Within r2SCAN+D3(BJ), nitrogen (N) (space group P2_1) (under 4 GPa pressure) (remark: doubtful) is found to have an average distance from each atom to its closest neighbor of 1.105 Å.
BeHg5S4Te2 (space group P3m1) (constrained to the BeCd5S4Te2 lattice) was studied in r2SCAN, where its average distance from each atom to its closest neighbor equals 2.496 Å and its avg. NN distance at the Hg site (4 neighbors) equals 2.618 Å.
Ti2V2SiGe (space group I4mm) (on the lattice of Hf2V2SiGe) was studied in r2SCAN, where its average distance from each atom to its closest neighbor equals 2.639 Å and its avg. 1NN shell distance (Ti site) equals 2.919 Å.
Within r2SCAN+rVV10, Zr2HfS2Se4 (space group P3m1) (on the lattice of Zr2TiS2Se4) is found to have an average distance from each atom to its closest neighbor of 2.613 Å and an avg. NN distance at the Hf site (6 neighbors) of 2.598 Å.